First-principles data

## MoTa2VO8 (Cm), -0.5% biaxial strain in the (001) plane
revPBE results
net magnetization: 0.25 μ_B/atom

## LaAu₃GeAl (P2/m)
RPBE results
density of electronic states g(E) within roughly 0.2 eV on either side of the Fermi level: 0.405 states/eV per atom

## Ag₃Cu₂In (P-6m2)
SCAN results
calculated VBM–CBM gap: 0.00 eV

## Nb₄Co₇Cu (P2/m), uniaxial [001] strain of +1%
PBEsol results
density of electronic states g(E) within roughly 0.4 eV on either side of the Fermi level: 1.459 states/eV per atom
E(ε) − E(0): 1.093 meV/atom
uniaxial stress (tension positive): 2.602 GPa

## CsCl-type RhAl
revPBE results
density of electronic states g(E) within roughly 0.2 eV on either side of the Fermi level: 0.269 states/eV per atom
average band velocity magnitude at EF: 5.735 10⁵ m/s

## ZrTa₆C₇ (R-3m)
PBEsol results
density of electronic states g(E) within roughly 0.4 eV on either side of the Fermi level: 0.295 states/eV per atom
VRH shear modulus G: 227.2 GPa
polycrystalline Young's modulus (Hill): 553.7 GPa
second-order elastic constant C11: 616.9 GPa
second-order elastic constant C12: 161.1 GPa
second-order elastic constant C13: 205.0 GPa

## Ba6TiSiO10 (I-42m)
PBEsol results
ΔEf: -2.96 eV atom⁻¹

## SbVBi₂I₂ (P-6m2), lattice parameters set to SbTaBi₂I₂ values
LDA results
density of electronic states g(E) within roughly 0.2 eV on either side of the Fermi level: 0.937 states/eV per atom
spin polarization near EF: 3.93 %
largest local magnetic moment (spin contribution): 1.652 μB